First-principles data

According to PBE, scandium indium gallium nitride (Sc2InGaN4) (space group I4/mmm) has a ρ_calc of 5.932 g/cm3, a mean nearest-neighbour (NN) spacing of 2.210 Å, a unit-cell edge length a of 4.525 Å, a c of 9.036 Å, an average bond length from In to its 6 closest atoms of 2.306 Å and an average bond length from Ga to its 6 closest atoms of 2.217 Å.

At the r2SCAN level, Al4HfZrO10 (space group Amm2) shows a ρ_calc of 5.048 g/cm3, a mean nearest-neighbour (NN) spacing of 1.879 Å, a unit-cell edge length a of 10.23 Å, a unit-cell parameter b of 3.633 Å, a c of 9.521 Å and an average bond length from Zr to its 6 closest atoms of 2.097 Å.

At the PBE level, cadmium mercury zinc selenide (CdHg3Zn4Se8) (space group R3m) shows a ρ_calc of 6.211 g/cm3, a mean nearest-neighbour (NN) spacing of 2.538 Å, a unit-cell edge length a of 8.445 Å, a c of 20.88 Å, an average bond length from Cd to its 4 closest atoms of 2.650 Å and an average bond length from Hg to its 4 closest atoms of 2.671 Å.

At the r2SCAN+D3(BJ) level, Tl3Al3Se5Te (space group Cm) shows a ρ_calc of 5.842 g/cm3, a mean nearest-neighbour (NN) spacing of 2.498 Å, a unit-cell edge length a of 20.42 Å, a unit-cell parameter b of 3.957 Å, a c of 9.614 Å and an angle β between the conventional lattice vectors a and c of 117.1 °.

According to r2SCAN, Mg4ZnCd2O7 (space group Cm) has a ρ_calc of 5.602 g/cm3, a mean nearest-neighbour (NN) spacing of 2.093 Å, a unit-cell edge length a of 9.887 Å, a unit-cell parameter b of 4.397 Å, a c of 6.872 Å and an angle β between the conventional lattice vectors a and c of 97.73 °.

According to PBEsol, H4Pb2CuO4BrCl (space group P4mm) has a ρ_calc of 5.656 g/cm3, a mean nearest-neighbour (NN) spacing of 1.515 Å, a unit-cell edge length a of 5.853 Å, a c of 5.666 Å, an average Cl nearest-neighbor distance of 2.274 Å and an average Br nearest-neighbor distance of 2.618 Å.

According to PBE, ordered Hf0.5Ti0.5O2 (space group Pnc2) has a ρ_calc of 6.980 g/cm3, a mean nearest-neighbour (NN) spacing of 1.924 Å, a unit-cell edge length a of 5.064 Å, a unit-cell parameter b of 4.772 Å, a c of 5.718 Å and an average bond length from Hf to its 6 closest atoms of 2.090 Å. In experiments on Hf0.5Ti0.5O2 (Pbcn), the density is 7.21 g/cm³.

At the PBE level, ordered Sn0.2Si0.3Ge0.5 (space group P3m1) shows a ρ_calc of 4.543 g/cm3, a mean nearest-neighbour (NN) spacing of 2.494 Å, a unit-cell edge length a of 4.122 Å, a c of 17.01 Å and an average bond length from Ge to its 4 closest atoms of 2.536 Å.

At the PBE level, Mg3La3Tl2Ga intermetallic (space group P-6) shows a ρ_calc of 6.416 g/cm3, a mean nearest-neighbour (NN) spacing of 3.083 Å, a unit-cell edge length a of 7.771 Å, a c of 4.792 Å, an average bond length from Tl to its 9 closest atoms of 3.206 Å and an average bond length from Ga to its 9 closest atoms of 3.173 Å.

At the PBEsol level, ordered SnAs0.5P0.5 (space group P4/mmm) shows a ρ_calc of 6.430 g/cm3, a mean nearest-neighbour (NN) spacing of 2.809 Å, an average bond length from P to its 6 closest atoms of 2.809 Å and an average bond length from As to its 6 closest atoms of 2.809 Å.

According to PBE, HfSi2N4 (space group I-42d) has a ρ_calc of 6.486 g/cm3, a mean nearest-neighbour (NN) spacing of 1.797 Å, a unit-cell edge length a of 7.132 Å, a c of 5.853 Å and an average bond length from Hf to its 4 closest atoms of 2.124 Å.

According to PBEsol, MgIn3Pt4Zn4 intermetallic (space group Pmm2) has a ρ_calc of 11.85 g/cm3, a mean nearest-neighbour (NN) spacing of 2.678 Å, a unit-cell edge length a of 5.027 Å, a unit-cell parameter b of 5.454 Å, a c of 7.209 Å and an average bond length from Mg to its 16 closest atoms of 3.063 Å.